Within rev-vdW-DF2, a van der Waals heterostructure of monolayer ZrSe2 on polar monolayer In2S3 (α-In2Se3 structure) ((1×1)/(1×1) heterostructure, polar layer lattice-matched by strain, upon switching its polarization from away from to toward ZrSe2) (remark: not checked against measurements; rough, as the gap is nearly or fully closed) is found to have a ΔE per unit area of 0.90 meV/Å², a valence-band offset shift Δ[Ev(ZrSe2) − Ev(polar layer)] of -1.403 eV and a change in the interlayer electrostatic potential offset (mean over ZrSe2 atoms minus mean over polar-layer atoms) of 1.359 V.